Calculated properties

[DFT (PBEsol)] K2PdF6 in Fm-3m: density = 3.541 g/cm³, mean distance to the nearest neighbour = 2.144 Å, lattice constant a = 8.243 Å, mean distance from the K site to its 12 nearest neighbours = 2.918 Å
[DFT (PBE)] C15 ScNi2: density of states within about 0.2 eV of the Fermi level = 0.762 states/eV per atom